formula, symmetry, system, theory, remark, result, observed
Mg4HfN4, P-43m, -, HSE06 hybrid DFT, -, calculated direct band gap 3.95 eV, -
YCuSi, P63/mmc, spin-orbit: if heavy, r2SCAN meta-GGA, -, "300 K resistivity of 8-nm-wide square nanowires from r2SCAN, corrected for spin-orbit interaction where applicable 66.4 uOhm cm", -
Bi₄Sn₄MgY₄Li₃, P-42m, -, r2SCAN+rVV10, -, G 33 GPa; Young's modulus 81 GPa, -
IrScS₃, R-3, -, HSE06 hybrid DFT, -, calculated direct band gap 1.77 eV; calculated band gap with SOC 1.61 eV, -
CuCl₃, P-1, -, r2SCAN+U+rVV10, -, V/N 22.6 A^3/atom, -
Sr2Rh, I4/mcm, -, r2SCAN meta-GGA, -, V/N 31.0 A^3/atom, -
Cu₅S₂Cl₃, C2, -, DFT (PBEsol), -, compression modulus 65 GPa, -
beta-Al2TiO5, Cmcm, -, harmonic phonons in HSE06 (as a correction to r2SCAN's), -, "HSE06 frequency of the softest zone-centre optic mode (negative when imaginary) 162 cm⁻¹; highest zone-centre mode wavenumber from HSE06 neglecting LO/TO splitting 907 cm⁻¹; phonon ω_min over cell-doubling q (HSE06, < 0 if imaginary) 87 cm⁻¹; wavenumber of the largest imaginary mode at the HSE06 level (written as negative, 0 if absent) 0 cm⁻¹; maximum phonon frequency (HSE06) 964 cm⁻¹; first moment of the normalized HSE06 phonon DOS 459 cm⁻¹", -
VLu₃O₇, C2/m, -, r2SCAN meta-GGA, -, V/N 13.4 A^3/atom, -
Mn₃TcSi₄, R3, -, "r2SCAN, Reuss's bound at 300 K", -, r2SCAN Reuss-averaged bulk modulus at 300 K 160.0 GPa, -
GaInTe₂, R3m, temperature: 300, Boltzmann equation in r2SCAN+rVV10, -, "isotropic average of the lattice thermal conductivity tensor at 300 K (Boltzmann transport, r2SCAN meta-GGA) 7.22 W m-1 K-1; lattice contribution to the thermal conductivity along the least conducting axis at 300 K, calculated by solving the BTE with the r²SCAN functional 1.29 W m-1 K-1; κ_L anisotropy (max/min) at 300 K from the r²SCAN phonon BTE 7.92; r2SCAN BTE mode-averaged phonon linewidth normalized by frequency at 300 K 0.85 %; off-diagonal share of the lattice thermal conductivity at 300 K from r2SCAN Boltzmann transport 0.31 %", -
ZnPtSc₂, Fm-3m, -, r2SCAN meta-GGA, -, compression modulus 117 GPa, -
BiYCs₃Sb, Pbcm, -, r2SCAN meta-GGA, -, magnetic moment per atom 0.00 μ_B/atom, -
Al2GeO5, C2/c, temperature: 300, r2SCAN meta-GGA, -, "lattice thermal conductivity along the c axis at 300 K (BTE, r2SCAN) 15.79 W m-1 K-1", -
CdMgSb₄, C2, -, Boltzmann equation in r2SCAN+rVV10, -, "off-diagonal share of the lattice thermal conductivity at 300 K from r2SCAN Boltzmann transport 5.78 %; κ_L anisotropy (max/min) at 300 K from the r²SCAN phonon BTE 1.56; lattice contribution to the thermal conductivity along the least conducting axis at 300 K, calculated by solving the BTE with the r²SCAN functional 1.26 W m-1 K-1; r2SCAN BTE mode-averaged phonon linewidth normalized by frequency at 300 K 1.98 %; isotropic average of the lattice thermal conductivity tensor at 300 K (Boltzmann transport, r2SCAN meta-GGA) 1.53 W m-1 K-1", -
Li2GeSe3, Cmc21, "bands: hse06, direction: fastest, kelvin: 300, field: 100, length: 50", ensemble Monte Carlo (on r2SCAN's valleys corrected by HSE06), with couplings borrowed from higher states, Monte Carlo electron mobility along the field 31 cm²/(V s), -
AgSi2P3, Cc, (021) surface, r2SCAN+rVV10, -, surface energy per unit area 0.94 J/m², -
TiO2, C2/m, (001) surface, r2SCAN meta-GGA, -, surface energy per unit area 0.47 J/m², "TiO2 (rutile, P42/mnm): mean surface energy 2.2 J/m² (surface enthalpy)"
Y₂CaSe₃, P-3m1, -, linear response in r2SCAN, -, λ 0.49, -
CoWZr(112), Imma, -, r2SCAN meta-GGA, -, surface energy per unit area 2.63 J/m², -
Bi₃PbBa₄O₁₂, R-3, -, "r2SCAN+rVV10, from the optical spectrum", -, plasma frequency of the conduction electrons 2.40 eV, -
AlRuSc₂(001), P4/mmm, -, r2SCAN meta-GGA, -, surface energy per unit area 1.47 J/m², -
Al₃FeCu₁₂S₁₆, I-43m, -, r2SCAN meta-GGA, -, magnetic moment per atom 0.00 μ_B/atom, -
CsMgH3, P63/mmc, -, HSE06 hybrid DFT, -, calculated direct band gap 4.33 eV, -